Calculated properties

Li2CaThTe4 (No. 10)
functional: CAM-B3LYP
volume: 31.1 Å³ per atom

Nb3Rh (Pm-3n)
functional: LDA (VWN)
computed band gap: 0.00 eV
measured: band gap 0 eV (A15, a metal, no gap)

PdPtSn2S8 (No. 2)
functional: PBEsol+DMFT
largest lasting moment of a d shell in the paramagnet: 0.000 μB
largest instantaneous moment of a d shell: 0.988 μB

BaLaIr (No. 156)
functional: SOGGA
energy of formation: -0.26 eV per atom